When a Si atom (bonded to 3 H and Si; 2.1 Å above the adsorbate-free surface's top heavy atom) of intact adsorbed Si2H6 on clean β-Si3N4(0001) surface (at a coverage of 0.67/nm²) is calculated with PBEsol ΔSCF on r²SCAN+rVV10 geometries (remark: not checked against measurements; the surface is metastable, as it has a lower form; at best metastable, as a reacted form is lower), the Si 2p3/2 CLS vs. the Si site with 3 H and one Si as bonded neighbors in gas-phase Si2H6 is 0.02 eV. When a Si atom (in SiH; bonded to H, and to 4 W of the surface) of the adsorbed product of the step SiH3* → SiH2* + H* (earlier: SiH4 dissociates at its bond to H) on bare W(110) slab (at a coverage of 0.88/nm²) is calculated with PBEsol ΔSCF on r²SCAN+rVV10 geometries (remark: not checked against measurements; the product may have lower forms), the Si 2p3/2 BE shift from Si with 4 bonded H neighbors in SiH4 vapor (WF of the adsorbate-free surface added) is -2.78 eV. When a Si atom (in SiH3; bonded to 3 H, and to O of the surface) of reacted Si2H6 (split into SiH3 (on Si) and H4OSi (with OH from the slab, with no bond to the surface)) on Si0.5Ge0.5(100) passivated with OH on the Si end and H on the Ge end of every dimer, switching sides from one dimer to the next in the row (at a coverage of 0.82/nm²) is calculated with HSE06 ΔSCF on r²SCAN+rVV10 geometries (remark: not checked against measurements; one random arrangement of the alloy; other products may be lower), the Si 2p3/2 CLS vs. the Si site with 3 H and one Si as bonded neighbors in gas-phase Si2H6 is -0.02 eV. When a Si atom (in Cl5Si2; bonded to 2 Cl and Si, and to N of the surface) of the adsorbed product of the step N-H* + Si2Cl6 → N-Si(SiCl3)Cl2* + HCl (SiCl3 = trichlorosilyl) on (101) surface of α-cristobalite SiO2 with NH2 at a coverage of 4.9 nm⁻² (at a coverage of 0.61/nm²) is calculated with PBEsol ΔSCF on r²SCAN+rVV10 geometries (remark: not checked against measurements; one of several forms of this termination; the surface is metastable, as it has a lower form; the product may have lower forms), the Si 2p3/2 CLS vs. the Si site with 3 Cl and one Si as bonded neighbors in gas-phase Si2Cl6 is -2.13 eV.